Computed values

CdTiO3 (space group Pna21) by r²SCAN => CBM effective mass 1.60 m_e